Computed values

With ωB97M-V//ωB97X-D3(BJ), we obtain for the gas-phase ion-pair formation e⁻ + RuCpH(CO) → RuH(CO)⁺ + Cp⁻ + e⁻ (remark: not checked against measurements) a thermochemical threshold Eth(0 K) of 9.85 eV.
With LAK on r2SCAN geometries, we obtain for a Zn atom (bonded to 4 O; 2.83 Å from the defect) at interstitial H (charge -1; as a hydroxyl; nearest metals Zn at 2.2 Å, Ga at 2.2 Å, Ga at 2.6 Å, Zn at 2.8 Å and In at 3.1 Å) in amorphous InGaZnO4 (remark: such values missed their lab check; a learned potential made the glass; metals trap two of the electrons, and in HSE06 such forms are almost never as stable as charge +1; includes a lasting rearrangement of the glass) a ⁶⁷Zn C_Q of 29.4 MHz.